Calculated properties

CaFCl, neutral F vacancy (site 1 of 3) in a sheet, 36-atom cell
functional: GGA-PBE
remark: doubtful
total spin magnetic moment of the cell: 0.108 μ_B
largest atomic spin magnetic moment: 0.006 μ_B